Computed values

At the PBE0-D3(BJ) on r²SCAN+rVV10 geometries level, the reaction Si-Si + H2 → Si-H + H-Si of one molecule with one Si-Si bond in hydrogenated amorphous silicon carbide (SiC:H) with 42% H (modelled as Si40C44H60) (at one 2.49 Å bond picked for a low product, with the attacked Si bonded to 3 C and 1 Si, and the leaving Si to 1 H, 2 C and 1 Si at angles of 96°, 107° and 119° to the bond) (remark: not checked against measurements; the glass is a bond-switching model) shows an initial-state energy (molecule next to the bond) referenced to the free gas and the bare glass of 0.96 eV.
At the PBE0-D3(BJ) on r²SCAN+rVV10 geometries level, the reaction Si-O + H2 → Si-H + H-O of one molecule with one Si-O bond in organosilicate glass (SiCOH) with two methyl groups to three Si (modelled as Si27C18O45H54) (at one 1.61 Å bond picked as typical, with the attacked Si bonded to 4 O, and the leaving O to 2 Si at an angle of 145° to the bond) (remark: not checked against measurements; the glass is a bond-switching model) shows an initial-state energy (molecule next to the bond) referenced to the free gas and the bare glass of -0.12 eV.
At the rev-vdW-DF2 on r²SCAN+rVV10 geometries level, the reaction La-O + H2O → La-OH + H-O of one molecule with one La-O bond in glassy La2Si2O7 (reaction at one typical 2.51 Å bond, where the attacked La has 7 O ligands and the departing O binds 1 Si and 2 La at 97° and 136° to that bond) (remark: not checked against measurements; a learned potential made the glass; other bonds change too; the search is unsure in glasses with a metal) shows an initial-state energy (molecule next to the bond) referenced to the free gas and the bare glass of -0.17 eV.
At the r²SCAN on r²SCAN+rVV10 geometries level, the reaction Si-O + HF → Si-F + H-O of one molecule with one Si-O bond in a-SiO2 (1 OH per 6 Si, Si36O75H6 supercell) (single typical site: bond length 1.61 Å, Si under attack with 4 O neighbors, departing O with 2 Si neighbors and a bond angle of 156°) (remark: not checked against measurements; the glass is a bond-switching model) shows an initial-state energy (molecule next to the bond) referenced to the free gas and the bare glass of -0.08 eV.
At the r²SCAN+rVV10 level, the reaction Si-CH3 + CH3OH → Si-OCH3 + CH4 of one molecule with one Si-CH3 bond in hydrogenated a-SiCN containing 39 atom % H (Si36N22C28H54 supercell) (single representative site, Si-C length 1.87 Å, attacked Si coordination 1 H + 3 C, leaving C coordination 3 H + 1 Si, angles at C of 105, 113 and 114 deg to the bond) (remark: not checked against measurements; the glass is a bond-switching model) shows an initial-state energy (molecule next to the bond) referenced to the free gas and the bare glass of -0.68 eV.
At the r²SCAN+rVV10 level, the reaction B-N + NH3 → B-NH2 + H-N of one molecule with one B-N bond in amorphous sp²-bonded BN (at one 1.51 Å bond picked for a low transition state and for a low product, with the attacked B bonded to 3 N, and the leaving N to 3 B at angles of 105° and 135° to the bond) (remark: not checked against measurements; the glass is a bond-switching model; the molecule is no longer intact at the start) shows an initial-state energy (molecule next to the bond) referenced to the free gas and the bare glass of -1.26 eV.
According to r²SCAN+rVV10, the reaction Si-CH3 + H2O → Si-OH + CH4 of one molecule with one Si-CH3 bond in amorphous organosilicate dielectric (SiCOH) containing one -CH3 group per silicon atom (simulated as Si22C22O33H66) (scission of a representative 1.84 Å bond, with 3 O and 1 C around the attacked silicon and 3 H and 1 Si around the leaving carbon, whose other bonds lie 109°, 112° and 112° from it) (remark: not checked against measurements; the glass is a bond-switching model) has an initial-state energy (molecule next to the bond) referenced to the free gas and the bare glass of -0.30 eV.
At the rev-vdW-DF2 on r²SCAN+rVV10 geometries level, the reaction Ti-O + H2O → Ti-OH + H-O of one molecule with one Ti-O bond in glassy SrTiO3 (for cleavage of one typical 1.83 Å bond between the Ti under attack (bound to 5 O) and the departing O (bound to 2 Ti and 2 Sr, at 90°, 94° and 129° to that bond)) (remark: not checked against measurements; a learned potential made the glass; other bonds change too; the search is unsure in glasses with a metal) shows an initial-state energy (molecule next to the bond) referenced to the free gas and the bare glass of -0.01 eV.
According to r²SCAN+rVV10, the reaction Si-H + H2O → Si-OH + H2 of one molecule with one Si-H bond in hydrogenated amorphous silicon (a-Si:H) containing 10% hydrogen (H12Si108 supercell) (at one 1.5 Å bond picked for a low transition state, with the attacked Si bonded to H at 1.50, Si at 2.30, Si at 2.32 and Si at 2.32 Å, and the leaving H to 1 Si) (remark: not checked against measurements; a learned potential made the glass; some cells of the glass have a lower form) has an initial-state energy (molecule next to the bond) referenced to the free gas and the bare glass of -0.50 eV.
At the PBE0-D3(BJ) on r²SCAN+rVV10 geometries level, the reaction Ge-O + HF → Ge-F + H-O of one molecule with one Ge-O bond in glassy GeO2 (for one 1.73 Å Ge–O bond chosen for its low-energy transition state, attacked Ge coordinated by 4 O, leaving O by 2 Ge, Ge–O–Ge angle 130°) (remark: not checked against measurements; a learned potential made the glass) shows an initial-state energy (molecule next to the bond) referenced to the free gas and the bare glass of -0.46 eV.
At the r²SCAN+rVV10 level, the reaction Si-N + NH3 → Si-NH2 + H-N of one molecule with one Si-N bond in amorphous SiOCN with 11 at.% H (Si40O40N18C10H14 model) (at one 1.75 Å bond picked for a low transition state and for a low product, with the attacked Si bonded to 2 O and 2 N, and the leaving N to 3 Si at angles of 125° and 126° to the bond) (remark: not checked against measurements; the glass is a bond-switching model) shows an initial-state energy (molecule next to the bond) referenced to the free gas and the bare glass of -0.66 eV.
At the r²SCAN on r²SCAN+rVV10 geometries level, the reaction In-O + H2O → In-OH + H-O of one molecule with one In-O bond in glassy InGaZnO4 (at one 2.09 Å bond picked as typical, with the attacked In bonded to 5 O, and the leaving O to 1 Ga, 1 Zn and 1 In at angles of 102° and 137° to the bond) (remark: not checked against measurements; a learned potential made the glass; other bonds change too; the search is unsure in glasses with a metal) shows an initial-state energy (molecule next to the bond) referenced to the free gas and the bare glass of -0.10 eV.
At the r²SCAN+rVV10 level, the reaction Si-O + H2O → Si-OH + H-O of one molecule with one Si-O bond in glassy Na2Si2O5 (single typical site, bond length 1.63 Å, target Si coordination: 4 O, leaving O coordination: 2 Si and 1 Na, angles to the bond at O: 117°, 122°) (remark: not checked against measurements; a learned potential made the glass; other bonds change too; the search is unsure in glasses with a metal) shows an initial-state energy (molecule next to the bond) referenced to the free gas and the bare glass of -0.97 eV.
According to r²SCAN on r²SCAN+rVV10 geometries, the reaction Si-C + H2O → Si-OH + H-C of one molecule with one Si-C bond in organosilicate glass (SiCOH) with CH2 as a quarter of its bridges (modelled as Si32C16O48H32) (at one 1.84 Å bond picked for a low transition state, with the attacked Si bonded to 2 O and 2 C, and the leaving C to 2 H and 2 Si at angles of 105°, 113° and 122° to the bond) (remark: not checked against measurements; the glass is a bond-switching model) has an initial-state energy (molecule next to the bond) referenced to the free gas and the bare glass of -0.27 eV.
According to r²SCAN+rVV10, the reaction Si-O + H2 → Si-H + H-O of one molecule with one Si-O bond in fluorosilicate glass (SiOF) with 7% F (modelled as Si36F8O68) (at one 1.62 Å bond picked as typical, with the attacked Si bonded to 4 O, and the leaving O to 2 Si at an angle of 150° to the bond) (remark: not checked against measurements; the glass is a bond-switching model) has an initial-state energy (molecule next to the bond) referenced to the free gas and the bare glass of -0.13 eV.
At the r²SCAN on r²SCAN+rVV10 geometries level, the reaction Si-H + H2 → Si-H + H2 of one molecule with one Si-H bond in SiN:H (amorphous, H content 20 at.%, model Si44N62H26) (one 1.48 Å bond chosen for a low-energy saddle point, first coordination shell 1 H + 3 N around the attacked Si and 1 Si around the leaving H) (remark: not checked against measurements; the glass is a bond-switching model) shows an initial-state energy (molecule next to the bond) referenced to the free gas and the bare glass of -0.07 eV.
According to rev-vdW-DF2 on r²SCAN+rVV10 geometries, the reaction Si-C + H2O → Si-OH + H-C of one molecule with one Si-C bond in H-free a-SiO_xC_y with 9 at.% C (cell composition Si42C10O64) (for cleavage of one typical Si–C bond of length 1.87 Å, Si center bound to 2 O and 2 C, departing C bound to 4 Si, angles at C of 101°, 105° and 127° to the bond) (remark: not checked against measurements; the glass is a bond-switching model) has an initial-state energy (molecule next to the bond) referenced to the free gas and the bare glass of 0.17 eV.
According to rev-vdW-DF2 on r²SCAN+rVV10 geometries, the reaction Si-O + NH3 → Si-NH2 + H-O of one molecule with one Si-O bond in glassy MgSiO3 (at one 1.56 Å bond picked for a low transition state and for a low product, with the attacked Si bonded to 4 O, and the leaving O to 1 Si and 1 Mg at an angle of 135° to the bond) (remark: not checked against measurements; a learned potential made the glass; other bonds change too; the search is unsure in glasses with a metal) has an initial-state energy (molecule next to the bond) referenced to the free gas and the bare glass of -1.13 eV.
At the rev-vdW-DF2 on r²SCAN+rVV10 geometries level, the reaction La-O + NH3 → La-NH2 + H-O of one molecule with one La-O bond in glassy LaAlO3 (reaction at one typical 2.33 Å bond, where the attacked La has 7 O ligands and the departing O binds 1 Al and 2 La at 98° and 131° to that bond) (remark: not checked against measurements; a learned potential made the glass; other bonds change too; the search is unsure in glasses with a metal) shows an initial-state energy (molecule next to the bond) referenced to the free gas and the bare glass of 1.56 eV.
According to PBE0-D3(BJ) on r²SCAN+rVV10 geometries, the reaction B-O + H2 → B-H + H-O of one molecule with one B-O bond in BPSG oxide with atomic ratios B/Si = 3/14 and P/Si = 2/14 (simulation cell Si28B6P4O75) (one reaction site chosen for a low transition state: 1.37 Å bond, attacked B 3-fold coordinated by O, leaving O linked to 1 B and 1 Si at 129° from the bond) (remark: not checked against measurements; the glass is a bond-switching model) has an initial-state energy (molecule next to the bond) referenced to the free gas and the bare glass of 0.36 eV.
According to r²SCAN+rVV10, the reaction Si-Si + HF → Si-F + H-Si of one molecule with one Si-Si bond in amorphous SiOₓ with x = 1.75 (modelled as Si40O70) (at one 2.38 Å bond picked as typical, with the attacked Si bonded to 3 O and 1 Si, and the leaving Si to 3 O and 1 Si at angles of 109°, 110° and 117° to the bond) (remark: not checked against measurements; the glass is a bond-switching model) has an initial-state energy (molecule next to the bond) referenced to the free gas and the bare glass of -0.38 eV.
According to rev-vdW-DF2 on r²SCAN+rVV10 geometries, the reaction P=O + H2O → P(OH)-OH of one molecule with one P=O bond in phosphosilicate glass with one P to eight Si (modelled as Si32P4O74) (at one 1.45 Å bond picked as typical, with the attacked P bonded to O at 1.45, O at 1.55, O at 1.55 and O at 1.59 Å, and the double bond's O to 1 P) (remark: not checked against measurements; the glass is a bond-switching model) has an initial-state energy (molecule next to the bond) referenced to the free gas and the bare glass of -0.47 eV.
According to r²SCAN on r²SCAN+rVV10 geometries, the reaction Al-O + H2O → Al-OH + H-O of one molecule with one Al-O bond in amorphous Al2O3 (at one 1.78 Å bond picked as typical, with the attacked Al bonded to 5 O, and the leaving O to 3 Al at angles of 129° and 136° to the bond) (remark: not checked against measurements; a learned potential made the glass; other bonds change too; the search is unsure in glasses with a metal) has an initial-state energy (molecule next to the bond) referenced to the free gas and the bare glass of 0.35 eV.
At the r²SCAN on r²SCAN+rVV10 geometries level, the reaction Si-C + H2O → Si-OH + H-C of one molecule with one Si-C bond in amorphous SiBCN with 8 at.% H (Si28B24N54C8H10 model) (scission of a representative 1.9 Å bond, with 2 N and 2 C around the attacked silicon and 2 B and 2 Si around the leaving carbon, whose other bonds lie 95°, 115° and 130° from it) (remark: not checked against measurements; the glass is a bond-switching model; this glass's gap and easiest reactions may be those of defects) shows an initial-state energy (molecule next to the bond) referenced to the free gas and the bare glass of -0.06 eV.